Q: What does r²SCAN+rVV10 give for CuIn5Se8 [F-43m]?
A: The E_f is -0.64 eV per atom.

Task: estimate the DFT (r2SCAN) result for LaRhSi2 [P21/m].
Answer: E_f -0.98 eV per atom

Q: What does DFT (r2SCAN) give for CaYAg3 [Cmcm]?
A: The E_f is -0.24 eV per atom.

Task: estimate the DFT (r2SCAN) result for Y4CuGa3 [P4/mmm].
Answer: E_f -0.55 eV per atom

Q: What does DFT (r2SCAN) give for Ba2NdPaO6 [Fm-3m]?
A: The E_f is -3.49 eV per atom.

Task: estimate the DFT (r2SCAN) result for Ti3Ga [Pmmn].
Answer: E_f -0.34 eV per atom

Task: estimate the DFT (r2SCAN) result for ScTi2SnN [P4/mmm].
Answer: E_f -1.07 eV per atom

Task: estimate the r²SCAN+rVV10 result for Rb2BaSrCl6 [P21/c].
Answer: E_f -2.65 eV per atom